| Compound | Theory | Remark | Log10 of the forward rate constant in s⁻¹ (200 °C) | Log10 of the forward rate constant in s⁻¹ (300 °C) | Log10 of the forward rate constant in s⁻¹ (400 °C) | Log10 of the backward rate constant in s⁻¹ (300 °C, per site at unit coverages) |
|---|---|---|---|---|---|---|
| the reaction CH2CHCHC* → CHCHCHC* + H* on Ir(100) | harmonic transition-state theory on rev-vdW-DF2 | this method missed its lab check on barriers | 11.4 | 11.6 | 11.8 | 7.2 |